DFT results

According to r²SCAN, N$_2$YZr(10$\bar{1}$4) surface [R$\bar{3}$m] has a molecular H$_2$ adsorption energy (DFT, r2SCAN) of -0.11 eV.